Formula, Space group, Case, Theory, Remark, Surface formation energy [J/m^2], measured
ordered NiGe0.5Si0.5(010), No. 26, 11.2 Å thick, DFT-PBEsol, -, 2.25, -
AlInO3(10-10), No. 194, 11.3 Å thick, PET-OMAD-S+D3(BJ) (machine-learned potential), -, 1.48, -
MnFe2Ni3(001), No. 10, 18.2 Å thick, PET-OMat-S (machine-learned potential), -, 2.12, -
ordered In0.25Ga0.25Al0.5N(100), No. 82, 4.5 Å thick, DFT (LDA), -, 2.45, -
ordered YSc0.5In0.5N2(010), No. 12, 8.4 Å thick, r²SCAN+D3(BJ)-ATM, -, 2.55, -
Zn2PI(11-20), No. 156, 6.1 Å thick, revPBE+D3, doubtful: it includes the strain energy of another functional's geometry, 0.57, -
ordered Cd0.5Zn0.5(11-20), No. 187, 10.2 Å thick, DFT-PBE, -, 0.41, -
RuPdSi4, R-3m, "(11-20) surface, 8.0 Å film", PET-OMat-S (machine-learned potential), -, 1.10, -
CdO (cadmium oxide), No. 216, "(110) face, 10.7 Å thick", DFT (LDA), doubtful: it includes the strain energy of another functional's geometry, 0.92, "CdO (Fm-3m): mean surface energy 0.5 J/m² (rough surface enthalpy from heat of dissolution of powder, heat of solution calorimetry)"
ordered InAs0.6Sb0.4(11-20), No. 160, 6.6 Å thick, DFT-PBEsol, -, 0.49, -
Al2PAs, R3m, "(11-20) surface, 11.8 Å film", SevenNet-0 (machine-learned potential), -, 0.70, -
Cd2AsCl, P3m1, "(11-20) surface, 6.8 Å film", PBE+D3(BJ), doubtful: it includes the strain energy of another functional's geometry, 0.34, -
Pb3C2Ge(11-20), No. 156, 4.0 Å thick, DFT-PBE, -, 0.48, -
LiYAlSi2(100), No. 44, 8.1 Å thick, DFT-PBEsol, doubtful: it includes the strain energy of another functional's geometry, 1.12, -
RuNiSi(10-10), No. 189, 17.3 Å thick, PET-OMat-S (machine-learned potential), -, 2.07, -
ZnSe (zinc selenide), -, "(110) face, 12.0 Å thick", PET-OMat-S (machine-learned potential), -, 0.31, "surface energy 0.6 J/m² ((110) face, fracture energy, fracture experiments)"